Computed values

We ran RPBE on a Co_Zr center in Al3Zr in I4/mmm (D0_23 structure) (remark: it's magnetic in only some functionals) and found that its local magnetic moment of the Co defect atom along the cell's is 0.00 μB.

When Co on Ta's site in Ta in Im-3m is calculated with RPBE (remark: it's magnetic in only some functionals), the local magnetic moment of the Co defect atom along the cell's is 0.00 μB.

We ran RPBE on a Co_Al center in Al3Ni2 in P-3m1 (1a sublattice of Al) and found that its local magnetic moment of the Co defect atom along the cell's is 1.82 μB.

When Co on Mo's site in Mo3Al in Pm-3n is calculated with RPBE (remark: it's magnetic in only some functionals), the local magnetic moment of the Co defect atom along the cell's is 0.00 μB.

When a Co_Si center in CoSi2 in Fm-3m is calculated with RPBE, the local magnetic moment of the Co defect atom along the cell's is 1.24 μB.

We ran DFT-PBEsol on a Co_Al center in AlCu in C2/m (the 4i Al position whose shortest interatomic distance is 2.43 Å, to Cu, lattice parameter β = 125°) and found that its local magnetic moment of the Co defect atom along the cell's is 0.99 μB.

When Co on Si's site in Mo3Si in Pm-3n is calculated with RPBE (remark: it's magnetic in only some functionals), the local magnetic moment of the Co defect atom along the cell's is 0.73 μB.

When a Co_Ta center in Si2Ta in P6222 is calculated with DFT-PBEsol (remark: it's magnetic in only some functionals), the local magnetic moment of the Co defect atom along the cell's is 0.00 μB.

We ran DFT-PBEsol on a Co_Nb center in NbSi2 in P6222 (remark: it's magnetic in only some functionals) and found that its local magnetic moment of the Co defect atom along the cell's is 0.00 μB.